1. TiNb2N3 (Cmcm), (010) surface, 22.9 Å film: vdW-DF-C09 work function 3.29 eV
2. monoclinic KO3Cl, (0 1 0) surface plane, 16.8 Å film: HSE06@PBE conduction band minimum below the vacuum level 0.86 eV